Computed values

We ran MACE-MPA-0 (machine-learned potential) on In2B6N5P3 (space group P3m1) and found that its bulk modulus is 204 GPa.